DFT results

Task: estimate the r2SCAN on HSE06 geometries result for Fe_{i} in beta-Si3N4 (charge 0, spin 1, about S6 symmetry, nucleus: N with 3 Si at 1.73 Å, 3.3 Å from the atom with the most spin, mean of 6 alike) (remark: in a test radical the isotropic part was over 25% off the all-electron value).
Answer: isotropic ¹⁴N hfcc -1.89 MHz and nitrogen-14 anisotropic hyperfine parameter (A∥ − a)/2 0.11 MHz